{"compound": "amorphous InGaZnO4 surface with 6.9 OH groups per nm²", "system": "band of the C-C stretch of CH3 bonded to C (mixed with the rock of CH3 bonded to C; the 2nd highest in wavenumber of 4 such; one mode per cell) at the reacting site before the step O-SiH2(NHtBu)* + H2O → O-SiH2(OH)* + tBuNH2 (earlier: SiH2(NHtBu)2 binds at O-H and loses NHtBu as tBuNH2), 1.2 nm² cell", "method": "rev-vdW-DF2", "remark": "one small patch, and a learned potential made the glass", "average length of the stretching bonds [Å]": 1.537}